First-principles data

Compound & System & Theory & Remark & Impurity segregation energy at its preferred segregation site, relative to its preferred site in bulk iridium (negative if bound) [eV] \\
\hline
Sn-doped Σ3 (112)[1$\bar{1}$0] symmetric tilt grain boundary of fcc Ir & number of solute atoms per unit GB area = 1.38 nm⁻² & RPBE & the same calculation in r2SCAN missed its lab check & -0.58 \\